Relaxed structures from a DFT study of the gas-phase ligand exchange Ga(C2H5)3 + In(CH3)3 → Ga(C2H5)2(CH3) + In(C2H5)(CH3)2

They can include metastable forms and fragments. Learned potentials proposed many of the starting structures.

An intermediate (9 C, 1 Ga, 24 H and 1 In atoms, singlet), relaxed in ωB97X-D3(BJ):
35
pbc="F F F"
Ga -0.289 -0.749 -0.607
C 0.594 -2.522 -0.623
H -0.186 -3.297 -0.72
H 1.207 -2.606 -1.537
C 1.459 -2.799 0.611
H 0.871 -2.734 1.542
H 1.924 -3.799 0.592
H 2.278 -2.065 0.704
C -1.787 -0.253 -1.804
H -2.605 -0.975 -1.63
H -1.47 -0.416 -2.849
C -2.306 1.177 -1.629
H -3.139 1.415 -2.314
H -1.515 1.923 -1.812
H -2.671 1.354 -0.605
C 1.318 0.645 -0.726
H 2.206 0.115 -0.349
H 1.436 1.692 -0.386
C 1.371 0.713 -2.265
H 1.318 -0.288 -2.723
H 0.537 1.3 -2.675
H 2.31 1.175 -2.613
In 0.142 0.967 1.45
C -0.947 2.808 1.367
H -0.508 3.559 2.041
H -0.947 3.212 0.345
H -1.994 2.645 1.666
C -1.43 -0.737 1.347
H -2.402 -0.268 1.147
H -1.29 -0.773 2.444
H -1.504 -1.803 1.079
C 1.779 0.418 2.713
H 2.718 0.834 2.318
H 1.638 0.809 3.732
H 1.883 -0.675 2.769
